Calculated properties

zinc oxide, carbon atom occupying an oxygen lattice site (CO), charge +1, spin 3/2, about C3v symmetry, nucleus: Zn with 4 O at 1.97 Å, 3.24 Å from the atom with the most spin | HSE (remark: this charge is never the stable one; the isotropic part lacks core polarization) | isotropic part of the zinc-67 hyperfine coupling -2.05 MHz | axial component (A∥ − A_iso)/2 of the ⁶⁷Zn hyperfine tensor 0.11 MHz
AlN(10-10) surface with every topmost Al capped by one NH₂ and every topmost N by one H, C atom (in C3H9AlNO; bonded to 3 H and C; one of 2 alike) of the adsorbed product of the step N-AlMe(OiPr)* + NH3 → N-Al(NH2)(OiPr)* + CH4 (earlier: AlMe2(OiPr) monomer binds at N-H and loses Me as CH4), coverage 1.08 per nm² | r2SCAN on r2SCAN+rVV10 geometries (remark: the product may have lower forms) | ground-state QTAIM charge of C 0.00 e | Bader charge of C with the core hole (hole charge included) -1.10 e | Bader electrons gained by the adsorbate upon core-hole creation (overestimates the charge transfer) 0.09 | initial-state C 1s CLS range over like atoms (max − min) 0.06 eV
gaseous IrOCl3⁻, doublet, anion of: trichlorooxoiridium | ωB97X-D3(BJ) (remark: a ground state's spin is unsure) | Hirshfeld partial charge on iridium 0.25 e | Hirshfeld partial charge on oxygen -0.25 e | minimum Hirshfeld charge on a single Cl atom -0.37 e | highest net charge on an individual chlorine atom from Hirshfeld population analysis -0.28 e | Hirshfeld N_α − N_β for the Ir atom 0.49 | Hirshfeld N_α − N_β for the O atom 0.45
HfCl₄ on a fluorinated monoclinic ZrO₂(001) slab with 7.5 F in bridging sites per nm², coverage 0.93 per nm², intact | r2SCAN+rVV10 | net atoms-in-molecules (Bader) charge on the adsorbate 0.04 e | vacuum-level change caused by the adsorbate 0.74 eV